First-principles data

Formula & Symmetry & System & Theory & Result \\
\hline
Al4NiCo5Mo2 & #139 & - & PET-OMat-S (machine-learned potential) & G_Hill 102.0 GPa; Hill Young's modulus E_H 260.1 GPa; C11 320.1 GPa; C12 103.8 GPa; C13 161.4 GPa; C33 244.1 GPa \\
V3Cr4 & R-3 & at 7.5 GPa & MACE-MPA-0 (machine-learned potential) & average volume per atom 12 Å³/atom \\
Sr4As2ClBr & #2 & pressurized to 1.5 GPa & PBEsol & electron band mass 0.29 m_e \\
Li8SnGeO8 & Amm2 & - & HSE06 & average volume per atom 10 Å³/atom \\
rock-salt CdTe & Fm-3m & +0.8% uniaxial strain along [001] & rMS-RPBEl & mean density of states in a window of roughly ±0.2 eV centred on E_F 0.463 states/eV per atom; Fermi-surface average of v_F 5.507 10⁵ m/s; total energy per atom referenced to zero strain 0.233 meV/atom; uniaxial stress σ (positive in tension) 0.484 GPa \\
YGe2 & #141 & +2% biaxial strain parallel to (001), zero out-of-plane strain & BLYP & mean density of states in a window of roughly ±0.2 eV centred on E_F 0.354 states/eV per atom \\
Cr5V & #65 & - & WC & mean density of states in a window of roughly ±0.2 eV centred on E_F 0.565 states/eV per atom \\
CoGaF6 & #148 & +1.5% strain applied along the [0001] axis & PBEsol+DMFT & highest long-lived on-site d-electron moment in the paramagnetic (PM) phase 3.820 μ_B; max. d-shell μ_inst 3.842 μ_B \\